We ran r²SCAN on Pd5Pt2 (C2/m) and found that its plasma energy is 5.75 eV, its Fermi velocity vF (rms) is 3.65 ×10⁵ m/s, its resistivity–mean free path product (ρλ) is 6.92 ×10⁻¹⁶ Ω m², its minimum plasma energy ħω_p is 5.49 eV, its largest principal value of ωp is 5.95 eV and its product of bulk resistivity and mean free path (ρ0λ) along the optimal axis is 6.66 ×10⁻¹⁶ Ω m².

When Au1 In1 Ni2 (P4/mmm, No. 123) is calculated with r²SCAN, the plasma energy is 3.61 eV, the Fermi velocity vF (rms) is 5.52 ×10⁵ m/s, the resistivity–mean free path product (ρλ) is 21.8 ×10⁻¹⁶ Ω m², the minimum plasma energy ħω_p is 3.24 eV, the largest principal value of ωp is 4.27 eV and the product of bulk resistivity and mean free path (ρ0λ) along the optimal axis is 17.1 ×10⁻¹⁶ Ω m².

We ran r²SCAN on Ce2RuRh3P4 (P-4m2) and found that its plasma energy is 2.12 eV, its Fermi velocity vF (rms) is 2.12 ×10⁵ m/s, its resistivity–mean free path product (ρλ) is 27.6 ×10⁻¹⁶ Ω m², its minimum plasma energy ħω_p is 2.03 eV, its largest principal value of ωp is 2.16 eV and its product of bulk resistivity and mean free path (ρ0λ) along the optimal axis is 26.9 ×10⁻¹⁶ Ω m².

When Fe1 Rh1 Sb2 Ti2 (R3m, No. 160) is calculated with r²SCAN, the plasma energy is 1.21 eV, the Fermi velocity vF (rms) is 1.77 ×10⁵ m/s, the resistivity–mean free path product (ρλ) is 63.6 ×10⁻¹⁶ Ω m², the minimum plasma energy ħω_p is 0.29 eV, the largest principal value of ωp is 1.47 eV and the product of bulk resistivity and mean free path (ρ0λ) along the optimal axis is 43.6 ×10⁻¹⁶ Ω m².